Calculated properties

Calculations on a (110) slab of Zr$_{4}$Ru [I4/m, No. 87] (11.0 Å thick film) with r2SCAN+SOC yield a N(E) within ~0.2 eV of E$_{F}$ of 0.974 states/eV per atom. With BLYP, we obtain for Ni$_{4}$Co$_{2}$AuIn$_{3}$ [Pm, No. 6] (remark: doubtful: it includes the strain energy of another functional's geometry) a ΔE$_{mix}$ vs. P2/m Ni$_{4}$Au$_{3}$In$_{3}$ and P2/m Ni$_{4}$Co$_{3}$In$_{3}$ of -6.062 meV per atom. With GGA-PBEsol, we obtain for TaTi$_{3}$Cu$_{6}$Ga$_{2}$ [Cm, No. 8] (remark: doubtful: it relaxed to a cell whose proportions differ from the given one's by over 8%) a volume per atom of 13.7 Å3/atom. With vdW-DF2, we obtain for neutral Se on the Mo site in MoVS$_{2}$Se$_{2}$ [P-6m2, No. 187] (24-site supercell, all Δμ = 0 relative to the elemental phases) (remark: doubtful: it includes the strain energy of another functional's geometry) a formation enthalpy of 5.97 eV. Calculations on a (10-11) slab of Ti$_{2}$N [P-31m, No. 162] (9.7 Å thick film) with vdW-DF2 (remark: doubtful: it includes the strain energy of another functional's geometry) yield a surface energy of 1.92 J m-2. With r2SCAN+SOC, we obtain for Ga$_{4}$NAs$_{3}$ [Amm2, No. 38] a N(E) within ~0.4 eV of E$_{F}$ of 0.109 states/eV per atom. Calculations on the (100) surface of NaMg2AlSe4 [I-42m] (9.4 Å film) with HSE06 yield a surface energy of 0.62 J m-2. Calculations on a neutral Sr vacancy in Sr3NiPtO6 [R-3c] (44-atom cell) with PBE0-1/3 (remark: doubtful) yield a calculated max. energy gap near E$_{F}$ of 2.028 eV.